Calculated properties

1. WPt5 in Cmmm: r2SCAN (remark: metallic, and in good metals electrons carry most of the heat) bulk over shear modulus 3.07, longitudinal sound speed 4.35 km/s, transverse sound speed 2.07 km/s, mean sound speed 2.33 km/s, Debye temperature 279 K, minimum lattice thermal conductivity 0.77 W/(m K)